Formula; Symmetry; Method; Remark; Hole effective mass mh* harmonically averaged over directions [m_e]
magnesium cadmium vanadium oxide (MgCdVO4); #8; r2SCAN+D3(BJ); doubtful; 4.016